- a-InGaZnO₄, O atom (bonded to 1 In, 1 Ga and 1 Zn; 3.66 Å from the defect) at an O vacancy (charge 0; the missing O was bonded to 2 Ga and 1 Zn; nearest metals Ga at 1.3 Å, Zn at 1.9 Å, Ga at 2.5 Å, Ga at 3.1 Å and Zn at 3.4 Å): HSE06 on r2SCAN geometries (remark: such values missed their lab check; a learned potential made the glass) NQCC C_Q for ¹⁷O 5.52 MHz
- monoclinic HfO₂ (space group P2₁/c, monoclinic), Br dopant on an O site (Br_O), +1 charge state, on the oxygen site with 3 hafnium neighbors between 2.04 and 2.14 Å: r2SCAN (remark: such values missed their lab check) initial-state ΔEB(O 1s) w.r.t. perfect crystal (one atom at r = 4.4 Å from defect center, higher-valued of 2 site types at this r) 0.60 eV, initial-state ΔBE(O 1s) vs. defect-free crystal (single atom at r = 4.5 Å from defect center) 0.38 eV
- alpha-quartz SiO₂, Ag interstitial defect (Agᵢ), total spin moment of 1 μB in the 0 charge state and 0 μB in the -1 charge state, with a metastable structure in the -1 charge state: r2SCAN (remark: one charge is never the lowest (negative U); this method missed its lab check) transition level ε(0/-1) measured from the VBM 5.01 eV, transition level ε(0/-1) measured down from the CBM 1.60 eV
- hydrogen-terminated silicon (110) with one Si-H bond per top-layer atom, etch step (*Si)(*SiH)2SiH + HF(g) + HF(g) → (*Si)(*SiH)2SiF + HF(g) + H2(g) (HF replacing H, with a second HF as the proton's relay), lateral cell size: 1.25 nm²: r2SCAN+rVV10 lower limit for the imaginary reaction-coordinate frequency of the activated complex 930 cm⁻¹
- Ru(OH)(ads) → Ru(ads) + OH(ads) on Ru(0001): optB88-vdW//rev-vdW-DF2 (remark: the same calculation in rev-vdW-DF2 missed its lab check) transition-state energy relative to the adsorbed reactant 0.81 eV
- CNH* → CN* + H* on Mo(111): rev-vdW-DF2 (remark: not checked against measurements) reaction energy for separately adsorbed reactants and products -0.64 eV
- gaseous MoHF, name: fluorohydridomolybdenum: ωB97X-D3(BJ) zero-point energy 0.185 eV
- Fe3Al2Si4 (space group Cmcm), r2SCAN structure, axes a < c < b: HSE06 + Boltzmann transport with a constant relaxation time (remark: the same calculation in r2SCAN missed its lab check on Hall coefficients for a constant mean free path; so anisotropic that a polycrystal's value can lie far from the mean; numerically unsure, as it hardly conducts in one direction) ordinary RH (B ∥ a, B → 0, 295 K) 46.0 ×10⁻¹⁰ m³/C, 295 K ordinary Hall coeff. (low field, B along b, − for electrons, + for holes) 5.41 ×10⁻¹⁰ m³/C, low-field ordinary RH (295 K, H ∥ c) 5.78 ×10⁻¹⁰ m³/C, ordinary Hall coefficient R0 in the weak-field limit at 295 K, averaged over directions (negative for electron-like carriers) 19.1 ×10⁻¹⁰ m³/C
- Ir (space group Fm-3m, cubic), Al on a lattice site (Al_Ir): RPBE on r2SCAN geometries (remark: not checked against measurements) Al defect formation energy (reference: elemental bulk Al) -1.59 eV
- B3-type Al₀.₆₇Sc₀.₃₃N with La at 4.17% cation-site occupancy, zero external stress, random alloy modelled by one Al₃₀Sc₁₆La₂N₄₈ SQS: r2SCAN+rVV10 CN_eff(N) 3.7, mean bond length of nitrogen atoms 1.961 Å
- adsorbate-free Cu (111) facet, surface Cu atom (bonded to 9 Cu, and to Zn of the adsorbate; level with the adsorbate-free surface's top heavy atom; one of 3 alike) beside reacted ZnEt2 (split into C2H5Zn (on Cu) and C2H5 (on Cu)), surface coverage 0.67 nm⁻²: r2SCAN ΔSCF on r2SCAN+rVV10 geometries (remark: its lab check passed, but had no case like this; other products may be lower) Cu 2p3/2 core-level binding energy relative to EF (calibrated against one experimental peak) 932.74 eV, XPS chemical shift of Cu 2p3/2 from the substrate component -0.06 eV, Cu 2p3/2 CLS in the initial-state approximation, relative to the substrate peak -0.06 eV, final-state (screening) contribution to the Cu 2p3/2 binding energy shift from the substrate line 0.00 eV
- reaction RhF6(g) + 5/2 SiH2Cl2(g) → RhSi(s) + 3/2 SiF4(g) + 5 HCl(g): r2SCAN+rVV10//rev-vdW-DF2 (remark: this method missed its lab check, putting depositions too far uphill) electronic reaction energy ΔEr -13.32 eV, reaction free energy at 200 °C with each gas at 1 bar -15.05 eV, reaction free energy at 300 °C with each gas at 1 bar -15.40 eV, reaction free energy at 400 °C with each gas at 1 bar -15.75 eV